Calculated properties

* bare α-Al2O3(0001), C atom (bonded to 3 C and Pt) of intact adsorbed Pt(MeCp)Me3, coverage 0.73 per nm²: r2SCAN+rVV10 shortest C–C bond length 1.41 Å, C-C bond length (max) 1.49 Å, d(C–Pt) 2.37 Å, height h above the top non-H atom of the adsorbate-free slab 2.8 Å
* Ir(111) surface with a 1/4 ML (2×2) oxygen overlayer in fcc hollow sites, C atom (bonded to 3 C and Ir) of intact adsorbed (1,3-cyclohexadiene)(methylcyclopentadienyl)iridium, surface concentration Γ = 0.98 nm⁻²: r2SCAN+rVV10 shortest C–C bond length 1.41 Å, C-C bond length (max) 1.49 Å, d(C–Ir) 2.31 Å, height h above the top non-H atom of the adsorbate-free slab 3.0 Å
* bare Mo(110), C atom (bonded to 2 C and F, and to 2 Mo of the surface) of intact adsorbed hexafluorobutadiene, coverage 0.89 per nm²: r2SCAN+rVV10 (remark: at best metastable, as a reacted form is lower) shortest C–C bond length 1.43 Å, C-C bond length (max) 1.52 Å, d(C–F) 1.54 Å, min. C-Mo bond length (to surface) 2.31 Å, longest C–Mo(surf) bond length 2.33 Å, height h above the top non-H atom of the adsorbate-free slab 1.9 Å
* hydroxylated monoclinic HfO2(-111), with 2.3 terminal OH and 2.3 bridging OH per nm², C atom (bonded to 2 C and F) of intact adsorbed hexafluorobutadiene, coverage 0.76 per nm²: r2SCAN+rVV10 (remark: a bond of the surface opens) shortest C–C bond length 1.33 Å, C-C bond length (max) 1.47 Å, d(C–F) 1.36 Å, height h above the top non-H atom of the adsorbate-free slab 1.8 Å
* distorted form of the adsorbate-free c-TaN(100) surface, C atom (bonded to 2 C and O, and to Ta of the surface) of intact adsorbed acetylacetone (enol), surface concentration Γ = 0.65 nm⁻²: r2SCAN+rVV10 (remark: the thin slab distorts; the surface is metastable, as it has a lower form; at best metastable, as a reacted form is lower) shortest C–C bond length 1.49 Å, C-C bond length (max) 1.52 Å, d(C–O) 1.53 Å, d(C–Ta_surf) 2.31 Å, height h above the top non-H atom of the adsorbate-free slab 1.5 Å
* α-cristobalite SiO₂(101) surface with 4.9 single silanol groups per nm², C atom (in C13H17HfO4; bonded to 3 C and Hf) of the adsorbed product of the step O-Hf(MeCp)2(OMe)* + O3 → O-Hf(MeCp)(OMe)(MeCpO3)* (earlier: Hf(MeCp)2Me(OMe) binds at O-H and loses Me as CH4), surface concentration Γ = 0.61 nm⁻²: r2SCAN+rVV10 (remark: the product may have lower forms) shortest C–C bond length 1.42 Å, C-C bond length (max) 1.49 Å, d(C–Hf) 2.52 Å, height h above the top non-H atom of the adsorbate-free slab 2.3 Å
* gaseous trimethyl(methylcyclopentadienyl)platinum (Pt(MeCp)Me3), C atom (bonded to 3 C and Pt), molecule in isolation: r2SCAN+rVV10 shortest C–C bond length 1.42 Å, C-C bond length (max) 1.49 Å, d(C–Pt) 2.35 Å
* pristine (001) facet of C54-type TiSi₂, C atom (bonded to 2 C and N) of intact adsorbed aniline, surface concentration Γ = 0.64 nm⁻²: r2SCAN+rVV10 (remark: the thin slab distorts; the surface is metastable, as it has a lower form; a bond of the surface opens) shortest C–C bond length 1.39 Å, C-C bond length (max) 1.40 Å, d(C–N) 1.43 Å, height h above the top non-H atom of the adsorbate-free slab 2.7 Å
* TiN(111), with a full layer of O in the places of the next N, and H on one O in three, C atom (in C4HF5, which has no bond to the surface; bonded to 2 C and F) of reacted hexafluorobutadiene (split into C4HF5 (with H from the slab, with no bond to the surface) and HF (with H from the slab, with no bond to the surface)), coverage 1.08 per nm²: r2SCAN+rVV10 (remark: an idealized termination; other products may be lower) shortest C–C bond length 1.33 Å, C-C bond length (max) 1.43 Å, d(C–F) 1.34 Å, height h above the top non-H atom of the adsorbate-free slab 3.5 Å
* diamond(100)-(2×1), with one H on each dimer atom, surface C atom (bonded to 4 C; 0.8 Å below the surface's top heavy atom; one of 16 alike): r2SCAN+rVV10 shortest C–C bond length 1.53 Å, C-C bond length (max) 1.56 Å